First-principles data

bare Ru(0001) slab, reaction [C5H6O2]H* + RuCp2 → [C5H6O2]Ru(C5H5)* + CpH (RuCp2 = bis(cyclopentadienyl)ruthenium) at a full inhibitor layer of acetylacetone (enol) (bound by Hacac → C5H7O2* + ½ H2; 2.5 per nm²), surface cell area 1.57 nm², p = 10 Pa; transition-state theory on rev-vdW-DF2//r²SCAN+rVV10 (remark: not checked against measurements; the product can fall back, so it assumes a further step that takes 1 s; with estimated vibrations); log10 of the net rate per site in s⁻¹ at 150 °C, for this reaction in the absence of competing ones: -23.2; log10 of the net rate per site in s⁻¹ at 250 °C, for this reaction in the absence of competing ones: -18.6; log10 of the net rate per site in s⁻¹ at 350 °C, for this reaction in the absence of competing ones: -15.1
OH adsorbed on Si(100)-(2×1), with one OH and one H on each dimer, and every OH on the same side of the row, molecular adsorption, coverage 0.85 nm⁻²; r²SCAN+rVV10 (remark: at best metastable, as a reacted form is lower in r2SCAN+rVV10; a bond of the surface opens); surface deformation energy: 2.47 eV; adsorbate contribution to the deformation energy: 0.00 eV; adsorbate-surface interaction energy E_int at the adsorbed geometry: -5.22 eV; nonlocal dispersion contribution to the adsorption energy: -0.09 eV; zero-point energy change upon adsorption (ΔZPE): 0.15 eV; highest harmonic vibrational frequency of the adsorbate: 3675 cm^-1
glassy InGaZnO4, O atom (bonded to 1 In, 1 Ga and 2 Zn; 2.71 Å from the defect) at interstitial H (charge -1; as H on metal; nearest metals Zn at 1.7 Å, In at 1.9 Å, Zn at 2.7 Å, In at 2.9 Å and Ga at 3.3 Å); r²SCAN (remark: not checked against measurements; a learned potential made the glass; usually not the lowest form at this charge; includes a lasting rearrangement of the glass; without the cell's charged background, about 0.2 eV higher per unit of positive charge; with the core hole its sign may differ); initial-state O 1s binding energy relative to the average for oxygen in the defect-free film: -0.04 eV; initial-state oxygen 1s core-electron binding energy minus that of the same atom without the defect: -0.06 eV
cubic nickel monoaluminide (#221), P at a vacancy trap on the Ni sublattice, P adjacent to 8 Al and 6 Ni; r²SCAN; P vibrational energy ħω (lowest of three modes, frozen host lattice): 28 meV; second-lowest of the three local vibrational mode energies of P (host atoms fixed): 28 meV; highest vibrational mode energy ħω of P (host atoms fixed): 28 meV
the gas-phase dissociative electron attachment e⁻ + Ga(C5Me5)Me2 → GaMe2⁻ + C5Me5; B2GP-PLYP-D3(BJ)//ωB97X-D3(BJ) (remark: not checked against measurements); thermochemical onset at 0 K: 1.94 eV
reaction 2 RuCp2(g) + 6 SiH3Cl(g) → Ru2Si3(s) + 3 SiCl2(g) + 10 C2H2(g) + 9 H2(g); rev-vdW-DF2 (remark: this method missed its lab check, putting depositions too far uphill); reaction energy without zero-point or thermal corrections: 21.44 eV; thermodynamic driving force as ΔG of reaction at 200 °C, each gas at 1 bar: 10.16 eV; thermodynamic driving force as ΔG of reaction at 300 °C, each gas at 1 bar: 8.07 eV; thermodynamic driving force as ΔG of reaction at 400 °C, each gas at 1 bar: 5.97 eV
gaseous CH3NC(CH3)NH; ωB97M-V//ωB97X-D3(BJ) (remark: not checked against measurements); ionization energy (adiabatic, cation rearranged): 6.31 eV
cubic copper (#225), F_Cu–P_Cu defect pair, periodic simulation cell of 108 sites; RPBE on rescaled r²SCAN geometries (remark: not checked against measurements; the two sharing one site, which wasn't tried, may be lower; only an order of magnitude, with no vibrational entropy); base-10 logarithm of the mass-action constant for pair formation at 100 °C (dilute solution, concentrations per host atom): 3.1; base-10 logarithm of the mass-action constant for pair formation at 400 °C (dilute solution, concentrations per host atom): 1.7
free-standing (001) slab of monoclinic (P21/c) ZrO2 with 6 cation layers, H2O adsorbed on both faces, 3 per 27 Å² on each; PBEsol on r²SCAN+rVV10 geometries (remark: not checked against measurements; some molecules are loosely bound and turn easily; sensitive to the arrangement of H); size of the vacuum-level shift from one face to the other: 0.97 eV
hexagonal La2O3 (P-3m1), N on O's site next to interstitial H, in its lowest form at each charge; r²SCAN (remark: the pair may not be bound; not checked against measurements); V_rel (q = -2, EF = VBM): 7.2 Å3; relaxation volume at charge -2, Fermi level at the bottom of the conduction band: 6.6 Å3; formation energy shift per percent of tensile biaxial (001) strain, q = -2, at EF = EV: -158 meV/%; formation energy strain slope, uniaxial tension ∥ [100], q = -2, EF − E_VBM = 0: -30 meV/%
O⁻ + SeOF2⁺ ion-pair channel of gas-phase SeO2F2 under electron impact; ωB97M-V//ωB97X-D3(BJ) (remark: not checked against measurements; unsure, as CCSD(T) disagrees); thermochemical onset at 0 K: 12.35 eV
orthorhombic Ge1 Nb1 Ni1 (#62), r2SCAN-relaxed structure, b < a < c; PBEsol + Boltzmann transport with a constant mean free path (remark: the same calculation in r2SCAN missed its lab check; so anisotropic that a polycrystal's value can lie far from the mean); ordinary Hall coefficient for B ∥ a and ωcτ ≪ 1 at 295 K (RH < 0 for electrons): 1.10 ×10⁻¹⁰ m³/C; low-field ordinary Hall constant at 295 K for a field applied along the b direction (positive if hole-like): 1.25 ×10⁻¹⁰ m³/C; initial slope dρ_H/dB of the ordinary Hall resistivity at 295 K for B ∥ c (negative if electron-like): -2.11 ×10⁻¹⁰ m³/C; directionally averaged low-field Hall coefficient R0 at T = 295 K: 0.081 ×10⁻¹⁰ m³/C
non-crystalline Ga-Zn oxide of metal composition Ga:Zn = 1:5, O atom (bonded to 1 Ga and 3 Zn at 1.90 to 2.03 Å), quenched, defect-free, sample ID 2; LAK on r²SCAN geometries (remark: such values missed their lab check; a learned potential made the glass); ¹⁷O C_Q: -2.76 MHz
MoO2(NH)Br2 adsorbed on Mo/N-terminated β-Mo2N(001); rev-vdW-DF2 (remark: some starts fell apart, so it may be short-lived); total net Bader charge summed over the adsorbate atoms: -1.79 e; work function change upon adsorption at one adsorbate per 1.08 nm²: 1.11 eV; highest harmonic wavenumber of the adsorbate: 3370 cm^-1
non-crystalline In-Zn oxide of metal composition In:Zn = 1:1, O atom (neighbours Zn at 1.98 Å (which has 4 O), In at 2.05 Å (5 O), In at 2.16 Å (6 O)), pristine structure from quench run 2, 1 eV line broadening, absolute energy scale set by the measured peak of ZnO; r²SCAN with half a core hole (remark: such values missed their lab check; a learned potential made the glass); O K-edge absorption onset at a cross section of 0.25 Mb: 531.14 eV; O K-edge XAS intensity-weighted average energy (IWAE, 528–548 eV): 538.11 eV; energy of the 1st of 3 peaks in the oxygen K-edge X-ray absorption spectrum: 533.8 eV; position of the 2nd of 3 oxygen K-edge absorption peaks: 537.2 eV; O K-edge XANES peak position (peak 3 of 3): 546.8 eV
aqueous oxidation of the Si-H bond of Si(OSiH3)3-H (a cluster model of silicon's native oxide) by peracetic acid, 3 more waters included explicitly, 1 mol dm⁻³ etchant, oxidation proceeds stepwise; LC-ωPBE-D3(BJ)/SMD//B3LYP-D4 (remark: this method missed its lab check); free energy of the pre-reaction complex with respect to the isolated reactants at 25 °C: 25.9 kJ mol⁻¹; Gibbs free energy of the intermediate (adduct) relative to the separated reactants at 25 °C: 72.5 kJ mol⁻¹; Gibbs free energy of TS2 (H–O formation, Si–H and O–O cleavage, H transfer) relative to the separated reactants at 25 °C: 126.7 kJ mol⁻¹; relative Gibbs energy of the post-reaction complex (25 °C, separated reactants as zero): -433.9 kJ mol⁻¹
a-Al2O3 (7.2 OH/nm²), reaction O-H* + Ru(tmm)(CO)3 → O-Ru(CO)3(tmm·H)* (Ru(tmm)(CO)3 = tricarbonyl(trimethylenemethane)ruthenium) at a full inhibitor layer of acetic acid (bound by AcOH + OH* → C2H3O2* + H2O; 5.4 per nm²), less one molecule per cell,, surface cell area 1.11 nm², p = 10 Pa; transition-state theory on optB88-vdW//r²SCAN+rVV10 (remark: not checked against measurements; one patch of a glass that a learned potential made; the product can fall back, so it assumes a further step that takes 1 s; the reference layer relaxed to a lower form; the slab has a lower form; with estimated vibrations); log10 of the net rate per site in s⁻¹ at 150 °C, for this reaction in the absence of competing ones: -22.5; log10 of the net rate per site in s⁻¹ at 250 °C, for this reaction in the absence of competing ones: -20.9; log10 of the net rate per site in s⁻¹ at 350 °C, for this reaction in the absence of competing ones: -19.8
Ti(CH3)2Cp adsorbed on Si-terminated TiSi(210) (axes b < c < a); rev-vdW-DF2; total net Bader charge summed over the adsorbate atoms: -0.15 e; work function change upon adsorption at one adsorbate per 0.97 nm²: -0.72 eV; highest harmonic wavenumber of the adsorbate: 3154 cm^-1
gaseous Se(OH)(OEt)⁻, doublet, anion of: ethoxo(hydroxo)selenium; ωB97X-D3(BJ); Hirshfeld atomic charge of Se: -0.15 e; hydroxo ligand Hirshfeld charge q(OH): -0.36 e; Hirshfeld group charge q(OEt): -0.49 e; Hirshfeld ρs(Se): 0.69; Hirshfeld spin population on the hydroxo ligand: 0.15; Hirshfeld ρ_spin(OEt): 0.16
pair of neutral Hf atoms in vacuum, lowest state found, head-on (180° c.m. scattering), c.m. energies; scalar-relativistic LDA (remark: not checked against measurements); distance of closest approach r0 at E = 300 eV: 0.966 angstrom; distance of closest approach r0 at E = 1000 eV: 0.746 angstrom; distance of closest approach r0 at E = 3000 eV: 0.570 angstrom
H interstitial in amorphous In-Zn-O (In:Zn = 2:1), 168-atom supercell, sample 7; HSE06 + transition-state theory with r²SCAN prefactors (remark: a learned potential made the glass; the activation energy is too high, to judge by measurements); defect diffusivity at 100 °C in charge state +1, as log10(D in cm²/s): -18.1; defect diffusivity at 200 °C in charge state +1, as log10(D in cm²/s): -14.6; defect diffusivity at 300 °C in charge state +1, as log10(D in cm²/s): -12.4; defect diffusivity at 400 °C in charge state +1, as log10(D in cm²/s): -10.8
orthorhombic platinum hexafluoride (#62); rev-vdW-DF2 (remark: not checked against measurements; open d shells are described poorly without a U); formation energy per atom: -1.17 eV atom⁻¹
alpha-quartz SiO2 (P3221), interstitial O, charge -1, spin 1/2, about C1 symmetry, nucleus: O with 2 Si at 1.60 Å, 2.73 Å from the atom with the most spin; r²SCAN on HSE06 geometries (remark: in a test radical the isotropic part was over 25% off the all-electron value); ¹⁷O Fermi contact term: -8.63 MHz; axial component of the ¹⁷O hyperfine tensor, (A∥ − A_iso)/2: -2.14 MHz
gaseous Al(SiH3)Cl2, name: dichloro(silyl)aluminium; ωB97M-V//ωB97X-D3(BJ); Al 3p character of the excess-electron orbital in the relaxed anion: 40 %; Al 3s character of the excess-electron orbital in the relaxed anion: 24 %; Cl 3p character of the excess-electron orbital in the relaxed anion: 12 %; Si 3p character of the excess-electron orbital in the relaxed anion: 6 %; H 1s character of the excess-electron orbital in the relaxed anion: 4 %; weight of the relaxed anion's excess-electron orbital outside the span of the occupied free-atom shells: 10 %